* Rb2HgBr3Cl (Cm): hybrid DFT (HSE06) theoretical direct band gap 3.549 eV
* LaLu3O6 (Pmn2_1), +1% equibiaxial strain in (100): r2SCANh theoretical direct band gap 3.803 eV